Within r²SCAN, As substituting for Si at the coincidence interface of tetragonal WSi2(110) with Si-terminated 3C-SiC(111) (most stable site, one solute atom per 0.71 nm², matched at 4:9 surface cells, rotated by 0.2°, SiC strained by -1.7% and -2.5%) (remark: an idealized interface, with no sites tried inside the SiC) is found to have a nearest Si neighbor distance of the As solute of 2.33 Å, a nearest W neighbor distance of the As solute of 2.63 Å, an As solute charge from Bader analysis of -0.80 e, a Hirshfeld spin moment of the As solute of 0.00 μ_B and an As solute Voronoi volume of 15.7 Å³.